Calculated properties

We ran r²SCAN on Y2Co3 (Immm) and found that its E_f is -0.13 eV per atom.
We ran r²SCAN on V4W5Mo (#123) and found that its E_f is -0.08 eV per atom.
We ran r2SCAN+U+rVV10 on FeC4O4·2H2O (#148) and found that its E_f is -0.90 eV per atom.
When La2RuAuC (#123) is calculated with r²SCAN, the E_f is -0.52 eV per atom.